We ran PBE on the InCu3O2(0001) surface (space group #166) (6.5 Å slab) and found that its surface formation energy is 0.06 J m⁻².
We ran LDA on the ordered GaP0.5As0.5(11-20) surface (space group #156) (7.8 Å slab) and found that its surface formation energy is 0.77 J m⁻².
We ran LDA on the (11-20) surface of AlCu (space group R-3m) (5.6 Å film) (remark: doubtful: it includes the strain energy of another functional's geometry) and found that its surface formation energy is 1.38 J m⁻².
We ran PET-MAD-S 1.6 (machine-learned potential) on the (0001) surface of alpha-Ga2O3 (space group R-3c) (4.5 Å film) and found that its surface formation energy is 1.27 J m⁻².
We ran PBEsol on the (010) surface of InAl3As4 (space group Cm) (4.1 Å film) and found that its surface formation energy is 0.60 J m⁻².
When the rutile-type RuO2(100) surface (8.9 Å slab) is calculated with PBE (remark: doubtful: it includes the strain energy of another functional's geometry), the surface formation energy is 1.35 J m⁻².
We ran Stillinger-Weber (force field) on the (11-20) surface of Zn5SeTe4 (space group R3m) (8.5 Å film) and found that its surface formation energy is 0.73 J m⁻².
We ran r2SCAN+rVV10 on the PtNi3Al4(110) surface (space group #123) (8.2 Å slab) (remark: doubtful: it includes the strain energy of another functional's geometry) and found that its surface formation energy is 1.81 J m⁻².
When the BaCP2(10-10) surface (space group #166) (9.0 Å slab) is calculated with PBE (remark: doubtful: it includes the strain energy of another functional's geometry), the surface formation energy is 0.10 J m⁻².
We ran PBEsol on the (11-20) surface of GaAlNAs (space group P3m1) (3.6 Å film) (remark: doubtful: it includes the strain energy of another functional's geometry) and found that its surface formation energy is 0.25 J m⁻².
We ran PBEsol on the InSb(110) surface (11.7 Å slab) (remark: doubtful: it includes the strain energy of another functional's geometry) and found that its surface formation energy is 0.43 J m⁻².
We ran PBE+D3(BJ) on the (0001) surface of β-Si3N4 (space group P63/m) (5.9 Å film) (remark: doubtful: it includes the strain energy of another functional's geometry) and found that its surface formation energy is 3.06 J m⁻². In the lab, Si3N4 (phase not stated) shows a mean surface energy of 1.8 J/m² (clean powder).
We ran r2SCAN on the (110) surface of zinc-blende CdTe (space group F-43m) (9.2 Å film) (remark: doubtful: it includes the strain energy of another functional's geometry) and found that its surface formation energy is 0.26 J m⁻².
We ran PBE on the ordered In0.5Al0.5As0.5Sb0.5(11-20) surface (space group #160) (4.4 Å slab) and found that its surface formation energy is 0.32 J m⁻².
We ran vdW-DF-C09 on the (100) surface of HfZrO4 (space group I-4m2) (6.0 Å film) (remark: doubtful: it includes the strain energy of another functional's geometry) and found that its surface formation energy is 1.25 J m⁻².
We ran MACE-MPA-0 (machine-learned potential) on the Ti2CN(11-20) surface (space group #166) (6.1 Å slab) and found that its surface formation energy is 3.16 J m⁻².
When the ScTaB2(110) surface (space group #31) (8.4 Å slab) is calculated with PBE (remark: doubtful: it includes the strain energy of another functional's geometry), the surface formation energy is 2.61 J m⁻².
We ran r2SCAN+D3(BJ) on the GeSi2N4(010) surface (space group #11) (7.4 Å slab) (remark: doubtful: it includes the strain energy of another functional's geometry) and found that its surface formation energy is 2.92 J m⁻².
When the (11-20) surface of InGa4P3As2 (space group R3m) (7.9 Å film) is calculated with PBEsol, the surface formation energy is 0.70 J m⁻².
When the (10-10) surface of TaSiC2 (space group P63mc) (13.9 Å film) is calculated with PBEsol, the surface formation energy is 1.72 J m⁻².
When the (110) surface of SnPtS4 (space group Imma) (5.1 Å film) is calculated with SevenNet-0 (machine-learned potential), the surface formation energy is 0.30 J m⁻².
We ran r2SCAN on the (11-20) surface of PtAuIn4 (space group R-3m) (4.6 Å film) (remark: doubtful: it includes the strain energy of another functional's geometry) and found that its surface formation energy is 0.79 J m⁻².
When the (001) surface of SrSi2 (space group P4132) (8.1 Å film) is calculated with PBEsol, the surface formation energy is 0.96 J m⁻².
We ran r2SCAN on the orthorhombic Cu2GeSe3(100) surface (10.1 Å slab) (remark: doubtful: it includes the strain energy of another functional's geometry) and found that its surface formation energy is 0.35 J m⁻².